compound & symmetry & functional & small-sphere absorption in water over the 400–700 nm range [μm²/μm³] & small-sphere absorption in water over the 700–1350 nm range [μm²/μm³] \\
\hline
Tc2N & P63/mmc & r2SCAN & 7.0 & 4.0 \\